Formula & Space group & Case & Theory & Remark & Result \\
\hline
O3Rb2SbTl & No. 198 & - & DFT (r2SCAN) & no self-trapped carrier was found & hole self-trapping energy 0.00 eV \\
K3DySc2O6 & C2/m & - & hybrid DFT (HSE06) & 4f levels left out & calculated band gap 5.39 eV \\
ordered Hg0.3Zn0.7SiAs2 & No. 5 & (001) face & DFT (r2SCAN) & - & surface energy 0.88 J/m² \\
Ba2Fe2O5 & Cccm & - & r2SCAN+U & - & bulk modulus 113 GPa \\
Hf4Os5Si & No. 123 & - & DFT (r2SCAN) & - & density 17.35 g/cm³; energy above competing phases 93 meV/atom; cohesive energy 7.71 eV/atom; states at Fermi level 0.10 per eV per atom \\
scheelite-type CaMoO4 & No. 88 & neutral missing O atom, O-rich conditions & DFT (r2SCAN) & - & formation energy 5.38 eV \\
HoNi4In & F-43m & - & DFT (r2SCAN) & - & volume 14.0 Å³ per atom \\
Mg9P20PdSi10 & No. 82 & - & DFT (r2SCAN) & - & largest atomic moment 0.51 μB; magnetisation 0.03 T \\
K5As4 & I41/a & - & r2SCAN+rVV10 & - & bulk modulus 15 GPa \\
Ac6N6O3Si2 & No. 2 & - & r2SCAN+rVV10 & - & formation energy -2.08 eV per atom \\
As3Ba4CsLi3 & No. 187 & - & r2SCAN+rVV10 & - & density 3.89 g/cm³; energy above competing phases 40 meV/atom; cohesive energy 3.09 eV/atom; states at Fermi level 0.36 per eV per atom \\
KO3Sb & No. 148 & - & DFT (r2SCAN) & - & calculated band gap 3.60 eV \\
C2Tc3 & No. 194 & - & DFT (r2SCAN) & - & formation energy -0.04 eV per atom \\
Co3Cu8Ni & No. 156 & - & DFT (r2SCAN) & - & formation energy 0.03 eV per atom \\
As2F6Hg6S2Si & No. 160 & - & r2SCAN+rVV10 & - & density 7.75 g/cm³; cohesive energy 3.06 eV/atom \\
AgO4ScZn2 & No. 164 & - & DFT (r2SCAN) & - & shear modulus 40 GPa; Young's modulus 109 GPa \\